At the r2SCAN level, the recoil ejection of SiH2 from the surface of Si(100)-(2×1), with one H on each dimer atom, then modified (added HCl: 1.7 per nm²) (kick along the outward normal to the group SiH2 as a whole, which has 2 Si-Si bonds to the surface and whose Si lies 1.82 Å below the highest atom, 1.18 nm² cell at 0 K) shows a mean length of its Si-Si bonds to the surface (before the kick) of 2.35 Å, a mean Si-H bond length within the group (before the kick) of 1.48 Å and a pre-recoil total Bader charge of the fragment of 0.02 e.